WRh in Pmma, (100) surface, 8.8 Å film / r2SCAN / density of states within about 0.2 eV of the Fermi level 0.799 states/eV per atom
LaCoC in P4_2/mmc / PBEsol (remark: doubtful: the k-mesh, or the interpolation on it, may be too coarse) / density of states within about 0.4 eV of the Fermi level 0.726 states/eV per atom
CaSnN2 in R-3m / r2SCAN / volume 13.1 Å³/atom
Ca2Zn4Al3Sn in C222 / r2SCAN / density of states within about 0.4 eV of the Fermi level 0.243 states/eV per atom / shear modulus (Hill average) 48.49 GPa / Young's modulus (Hill average) 117.1 GPa / energy of mixing from CaZn2Al2 and CaZn2Sn2 in the I4/mmm structure -6.527 meV/atom / Poisson's ratio (Hill average) 0.208 / longitudinal speed of sound in a polycrystal 5.373 km/s
Sn4Ge3C in P-43m / PBEsol / density of states within about 0.4 eV of the Fermi level 0.175 states/eV per atom / energy of mixing from SnC and SnGe in the F-43m structure 144.9 meV/atom
FeCoPt (100) surface in Imm2, slab thickness = 6.6 Å / EAM (force field) / surface energy 2.68 J/m2
MnFe3Ni4 in P2/m, neutral iron vacancy defect (Vac_Fe) (next to 3 Fe, 1 Mn and 8 Ni), supercell of 32 atoms / HSE06 / density of states within about 0.4 eV of the Fermi level 0.342 states/eV per atom / spin polarisation near the Fermi level -37.51 % / net spin moment of the cell 58.91 μB / largest spin moment on one atom 3.894 μB
PtFeO2, (11-20) film, about 8 Å thick (on the ordered crystal's own axes), with Cr for the outermost Fe / r2SCAN (remark: doubtful) / work function 4.15 eV
ordered Cd0.8Zn0.2Se0.2Te0.8 in R3m / PBEsol / hole mass (harmonic mean over directions) 0.135 m_e
LiGeBiTe3 (11-20) surface in P3m1, slab thickness = 4.3 Å / HSE06 / mean distance to the nearest neighbour 2.780 Å / distance between the film's outermost nuclei 2.347 Å / shortest distance between two atoms 2.704 Å
Ni2Sn3 (0001) surface in P6_3/mmc, slab thickness = 6.2 Å / r2SCAN / surface energy 0.86 J/m2
Cd2SPo in I-42d / r2SCAN / bulk modulus 46 GPa
calcium nitride in P-3m1 / PBEsol / calculated smallest direct gap 2.107 eV [observed: Ca3N2 (α, anti-bixbyite, Ia-3): band gap = 1.55 eV]
palladium diselenide in Pa-3, palladium-site lutetium (Lu_Pd), 1 of 8 replaced / HSE06 (remark: doubtful: it includes the strain energy of another functional's geometry) / substitution energy -2.82 eV
TaVMn2Ir2Al2 in P-4m2, neutral iridium-on-vanadium antisite defect (Ir_V), pure-element reservoirs, 32-atom supercell / vdW-DF-cx (remark: doubtful: it includes the strain energy of another functional's geometry) / formation energy 1.61 eV
ZnAl4As4Se (11-20) surface in R3m, slab thickness = 8.0 Å / HSE06 / calculated smallest direct gap 2.115 eV
Rh5PdSe8 in F222, selenium-site tellurium (Te_Se) (next to 1 Pd and 3 Rh), 1 of 16 replaced / r2SCAN / density of states within about 0.4 eV of the Fermi level 0.507 states/eV per atom
HgTeCl in P-1, atomically thin sheet, 1L / r2SCAN+D3(BJ) / hole mass (harmonic mean over directions) 0.250 m_e
Pd3NiSiGe3 in Pm / PET-OMat-S (machine-learned potential) / bulk modulus 130 GPa
Ta2CSeTe in P3m1, atomically thin sheet, 1L / r2SCAN+D3(BJ) / formation energy -0.68 eV/atom
ordered CuGaSe0.5Te1.5 in C2, neutral gallium-on-copper antisite defect (Ga_Cu), supercell of 32 atoms / HSE06 / calculated widest gap near the Fermi level 0.764 eV / calculated gap between filled and empty levels 0.000 eV
cubic spinel MgV2O4, magnesium-site ruthenium (Ru_Mg), 1 of 4 replaced / MS-PBEl (remark: not the ground state) / density of states within about 0.4 eV of the Fermi level 0.450 states/eV per atom / spin polarisation near the Fermi level 99.51 % / net spin moment of the cell 18 μB / largest spin moment on one atom 1.892 μB
CuTeSe (110) surface in P2_13, slab thickness = 8.9 Å / HSE06 / density of states within about 0.2 eV of the Fermi level 0.366 states/eV per atom
UPt5 in F-43m, platinum-site gold (Au_Pt) (6-fold site), 20% Au doping / PBEsol+SOC / density of states within about 0.4 eV of the Fermi level 1.254 states/eV per atom / net spin moment of the cell 0.869 μB / largest spin moment on one atom 0.958 μB / largest orbital moment on one atom, in size 1.536 μB